{"compound": "tetragonal HfAg2LiNaS4", "space_group": "P-42m", "method": "r2SCAN+D3(BJ)", "remark": "doubtful", "directionally averaged hole effective mass (harmonic mean) [mₑ]": 0.927}
{"compound": "rhombohedral HgMgO2", "space_group": "R-3m", "method": "rev-vdW-DF2", "directionally averaged hole effective mass (harmonic mean) [mₑ]": 1.347}
{"compound": "tetragonal GaB2N2P", "space_group": "I-4m2", "method": "DFT-r2SCAN", "directionally averaged hole effective mass (harmonic mean) [mₑ]": 0.344}
{"compound": "tetragonal GaInZnTe4", "space_group": "I-4", "method": "DFT (LDA)", "directionally averaged hole effective mass (harmonic mean) [mₑ]": 0.170}
{"compound": "AlIn3Si2S2", "space_group": "C2", "method": "DFT (LDA)", "directionally averaged hole effective mass (harmonic mean) [mₑ]": 0.213}
{"compound": "monoclinic OsFeC8O8", "space_group": "C2/m", "method": "r2SCAN+rVV10", "directionally averaged hole effective mass (harmonic mean) [mₑ]": 2.622, "highest Γ-point phonon frequency of the simulation cell [cm-1]": 2181, "mixing energy relative to OsC4O4 and FeC4O4 in the Ibam structure [meV/atom]": -0.218}
{"compound": "hexagonal LuYLa2O6", "space_group": "P-6m2", "method": "DFT-PBEsol", "directionally averaged hole effective mass (harmonic mean) [mₑ]": 1.645, "G_Hill [GPa]": 38.03, "aggregate Young's modulus Y (VRH) [GPa]": 102.1, "c11 [GPa]": 140.7, "c12 [GPa]": 92.04, "c13 [GPa]": 52.93}
{"compound": "hexagonal LaHAt2", "space_group": "P63/mmc", "method": "r2SCAN+D3(BJ)", "directionally averaged hole effective mass (harmonic mean) [mₑ]": 1.544}
{"compound": "rhombohedral RbClF2", "space_group": "R-3m", "method": "DFT-PBEsol", "remark": "doubtful", "directionally averaged hole effective mass (harmonic mean) [mₑ]": 3.687}
{"compound": "Ba2Al3InO8", "space_group": "P3", "method": "TASK", "remark": "doubtful", "directionally averaged hole effective mass (harmonic mean) [mₑ]": 3.095}
{"compound": "monoclinic CdSr2C3N6", "space_group": "C2/m", "method": "DFT-r2SCAN", "directionally averaged hole effective mass (harmonic mean) [mₑ]": 1.306, "G_Hill [GPa]": 15.30, "aggregate Young's modulus Y (VRH) [GPa]": 42.85, "highest Γ-point phonon frequency of the simulation cell [cm-1]": 2079, "mixing energy relative to CdCN2 and SrCN2 in the R-3m structure [meV/atom]": 10.97, "Hill-averaged Poisson ratio": 0.401}
{"compound": "monoclinic SnCdCu2SeS3", "space_group": "Cm", "method": "r2SCAN+D3(BJ)+SOC", "remark": "doubtful: the gap is so narrow that the bands may be inverted", "directionally averaged hole effective mass (harmonic mean) [mₑ]": 0.188}